Computed values

1. Mg3ZnY2Si4 in Fmmm: r2SCAN-L formation energy per atom -0.37 eV/atom
2. Y3Te2Se in No. 164: PET-OMat-S (machine-learned potential) formation energy per atom -1.47 eV/atom
3. CsNa2BiF6 in No. 146: r2SCAN formation energy per atom -2.82 eV/atom
4. LaBiTiAlO6 in No. 146: PBEsol formation energy per atom -2.72 eV/atom
5. Lu4SnC2Sb in P-6m2: HSE06 formation energy per atom -0.75 eV/atom
6. SrPd4O8 in No. 166: PBEsol formation energy per atom -0.80 eV/atom
7. Hf2SSe2Te in No. 156: HSE06+D3(BJ) formation energy per atom -1.47 eV/atom
8. CaLuSeS in No. 160: r2SCAN formation energy per atom -2.16 eV/atom
9. HfTa2W3 in No. 164: SCAN+rVV10 formation energy per atom 0.03 eV/atom
10. TaNbCo3Ni in No. 160: PBEsol formation energy per atom -0.23 eV/atom
11. Au2SnGeAs2 in No. 1: r2SCAN formation energy per atom -0.09 eV/atom
12. CaGeP2O8 in No. 12: r2SCAN formation energy per atom -2.52 eV/atom